DFT results

When PbFCl-type SmOCl (at 600 K) is calculated with r2SCAN, the intragranular κ_lat along the a axis (grain size 100 nm) is 3.4 W/(m·K), the κ_L along b in a single 100 nm grain is 3.4 W/(m·K) and the c-axis κ_ph within one 100 nm crystallite is 0.82 W/(m·K).